GW (G0W0 from r2SCAN) run on La3Mo2O10 (P1, triclinic) finished: calculated minimum direct band gap = 1.12 eV, bandgap calculated with spin–orbit coupling (SOC) = 1.04 eV, energy separation between the spin-up and spin-down valence band maxima = 2.97 eV, abs(E_CBM↑ − E_CBM↓) = 0.06 eV, QP renormalization factor Z_VBM = 0.59, quasiparticle weight at the conduction band minimum = 0.66
r2SCAN with spin–orbit coupling run on VFe6Si (P4/mmm, tetragonal) finished: Si orbital magnetic moment (spin quantization axis along c) = -0.002 Bohr magnetons, μ_orb of Si (spins ∥ a) = -0.003 Bohr magnetons